{"compound": "monoclinic CaFeSiO4·H2O", "space_group": "Cc", "method": "r²SCAN+U", "Fe 3d orbital occupancy per atom": 6.2, "occupied Fe 3d band centre relative to the VBM [eV]": -3.34, "H 1s orbital occupancy per atom": 0.4, "occupied H 1s band centre relative to the VBM [eV]": -8.64, "Si 3p orbital occupancy per atom": 0.9, "occupied Si 3p band centre relative to the VBM [eV]": -5.41}